We ran RPBE on Al (Fm-3m, No. 225) and found that its change in equilibrium volume relative to rev-vdW-DF2 is 1.6 %.
We ran optB88-vdW on hcp Sc (P63/mmc) and found that its change in equilibrium volume relative to rev-vdW-DF2 is 0.0 %.
When MnP-type NiSi (Pnma) is calculated with optB88-vdW, the change in equilibrium volume relative to rev-vdW-DF2 is 1.6 %.
When tetragonal WSi2 is calculated with optB88-vdW, the change in equilibrium volume relative to rev-vdW-DF2 is 1.3 %.